First-principles data

Crystal & Space group & Method & Result \\
\hline
rhombohedral SnZnS3 & No. 148 & PBE0 & calculated smallest direct gap 3.053 eV \\
monoclinic BiCs4PO5 & No. 8 & MACE-MPA-0+D3(BJ) (machine-learned potential) & formation energy -1.78 eV/atom \\